Compound, System, Method, O-H distance at the transition state (a bond that the reaction forms) [Å], Scissile O–H bond length in the transition structure [Å], O-Ti distance at the TS (shorter of the two bonds cleaved) [Å], "Transition-state O-Ti bond length, longer of the two bonds broken [Å]", Lower bound on the imaginary frequency of the transition state [cm⁻¹]
bare anatase TiO2(101) slab, "etch step *OH + *OH → *O + H2O(g) (H2O forming from OH and a neighbouring OH; once the site has reacted with 2 HBr), computational cell spanning 1.16 nm² in the surface plane", r2SCAN+rVV10, 1.20, 1.28, 2.16, 2.21, 923